{"compound": "excess Ru atom in non-crystalline La2O3", "system": "Fermi level at mid-gap", "method": "r²SCAN", "remark": "not checked against measurements; a learned potential made the glass", "lowest-energy charge state [e]": 2}
{"compound": "excess Al atom in non-crystalline LaAlO3", "system": "Fermi level at mid-gap", "method": "r²SCAN", "remark": "not checked against measurements; a learned potential made the glass", "lowest-energy charge state [e]": 3}
{"compound": "one excess Ca atom in amorphous carbon hydrogenated to 36 at.% H", "system": "Fermi level at mid-gap", "method": "HSE06 on r2SCAN geometries", "remark": "not checked against measurements; the glass is a bond-switching model; charge or spin leaves the guest in some cells", "lowest-energy charge state [e]": 1}
{"compound": "an extra Co atom in hydrogenated amorphous silicon nitride (SiN:H) with 20% H", "system": "Fermi level at mid-gap", "method": "PBEsol on r2SCAN geometries", "remark": "not checked against measurements; the glass is a bond-switching model; no lower charge was tried; this method may prefer other sites", "lowest-energy charge state [e]": -1}
{"compound": "an extra Cu atom in amorphous GeS2", "system": "Fermi level at mid-gap", "method": "r²SCAN", "remark": "not checked against measurements; a learned potential made the glass; no lower charge was tried; the guest binds to a flaw of the glass in some cells", "lowest-energy charge state [e]": -1}
{"compound": "excess Al atom in non-crystalline Y2Si2O7", "system": "Fermi level at mid-gap", "method": "HSE06 on r2SCAN geometries", "remark": "not checked against measurements; a learned potential made the glass", "lowest-energy charge state [e]": 3}
{"compound": "excess Na atom in non-crystalline GeO2", "system": "Fermi level at mid-gap", "method": "r2SCAN+rVV10 on r2SCAN geometries", "remark": "not checked against measurements; a learned potential made the glass", "lowest-energy charge state [e]": 1}
{"compound": "GaN (gallium nitride)", "space_group": "No. 186", "system": "Fe_Ga at an (a+c)-type threading mixed dislocation, Burgers vector 1/3⟨11-23⟩, line along [0001], glide plane (1-100), lowest core structure found, one defect per 10.4 Å of line", "method": "HSE06 on r2SCAN geometries", "remark": "not checked against measurements", "lowest-formation-energy charge state in the dislocation core, EF at midgap [e]": 0.00, "most stable charge state in the bulk with the Fermi level at mid-gap [e]": 0.00, "ε(+1/0) − E_VBM,bulk at the core [eV]": 1.09, "ε(0/-1) − E_VBM,bulk at the core [eV]": 2.04, "charge transition level ε(0/-1) in the bulk, relative to the VBM [eV]": 2.73}